Computed values

When LiTaTeO6 (R3) is calculated with r²SCAN, at 300 K with vibrations, the volume at 300 K with vibrations by r2SCAN is 11.46 Å³ per atom.
When the (11-22) surface plane of SrZnGe (#187) is calculated with r²SCAN, the work function is 3.4 eV.
We ran r²SCAN on Ba$_2$InO$_3$Cl (#129) and found that its density is 5.80 g/cm³, its energy above competing phases is -32 meV/atom and its cohesive energy is 4.91 eV/atom.
When the (10-10) surface plane of Sc$_2$Fe$_3$Al (#194) is calculated with r²SCAN, the surface energy is 1.9 J/m2.
When Ba$_4$Bi$_2$O (#107) is calculated with a switching path (energies and Berry phases in r²SCAN), the ideal switching field is 3.7 MV/cm.
We ran r²SCAN+D4 with independent particles and HSE06's gap, at long wavelengths on orthorhombic SiAs$_2$ and found that its long-wave birefringence by independent particles is 0.211 and its long-wave refractive index by independent particles is 3.23.
When Os7B3 (P63mc) is calculated with Ziman's formula (on r²SCAN's electron-phonon coupling, with PBEsol's spin-orbit correction), the rise of the phonon-limited resistivity with temperature at 300 K in r2SCAN, with any correction for spin-orbit coupling is 0.360 % per K.
When Mn$_2$RhSn$_3$ (#65) is calculated with r²SCAN, the largest atomic moment is 3.66 μB, the magnetisation is 0.00 T, the size of the spin polarisation at Fermi level is 0.00 % and the lead of parallel spins over the best other order is -123 meV per magnetic atom.
We ran r²SCAN+rVV10 on Ag2InBSe4 (P1) and found that its energy of formation is -0.3 eV/atom.
We ran HSE on Cs$_2$GeI$_2$Cl$_4$ (#139) and found that its calculated band gap is 1.8 eV.
We ran r²SCAN+rVV10 on the (110) surface plane of La$_3$SnO (#221) and found that its work function is 2.5 eV.
We ran r²SCAN+rVV10 on the (102) surface plane of ZrSe$_2$S (#11) and found that its surface energy is 0.3 J/m2.
When Pd8AuTe2 (C2/m) is calculated with r²SCAN, the shear modulus is 28 GPa and the Young's modulus is 77 GPa.
When CaCuGa$_4$ (#63) is calculated with isotropic Eliashberg theory in r²SCAN, the superconducting temperature by isotropic Eliashberg theory is 1.6 K.
When the (001) surface plane of CaNiIn$_3$ (#62) (non-spin-polarized) is calculated with r²SCAN, the work function is 2.7 eV.
When Cd$_3$BeTe$_4$ (#121) is calculated with r²SCAN0 (remark: without LO-TO splitting), the top optical phonon is 421 cm-1.